ordered Sn0.5Si0.5O2 (Pmmm, No. 47) by DFT (PBEsol) (remark: without LO-TO splitting) -> highest zone-center phonon 902 cm-1
HgP2 (P6_3/mmc, No. 194), at 4 GPa by vdW-DF (remark: doubtful: it relaxed to a cell whose proportions differ from the given one's by over 8%; without LO-TO splitting) -> highest zone-center phonon 462 cm-1
GaAl4As3Bi2 (R3m, No. 160) by DFT (PBEsol) (remark: without LO-TO splitting) -> highest zone-center phonon 347 cm-1
Zn2SSe (R3m) by DFT (PBEsol) (remark: without LO-TO splitting) -> highest zone-center phonon 301 cm-1
Ca2PtP (Amm2) by DFT (PBEsol) (remark: without LO-TO splitting) -> highest zone-center phonon 323 cm-1
H4GeNCl3 (R3), at 0.5 GPa by rVV10 (remark: doubtful: it relaxed to a cell whose proportions differ from the given one's by over 8%; without LO-TO splitting) -> highest zone-center phonon 3274 cm-1
LiAgPbF6 (P312, No. 149) by HSE06 hybrid DFT (remark: without LO-TO splitting) -> highest zone-center phonon 500 cm-1
Zr6NiGa2 (P-62m, No. 189), at 4 GPa by DFT (PBEsol) (remark: without LO-TO splitting) -> highest zone-center phonon 234 cm-1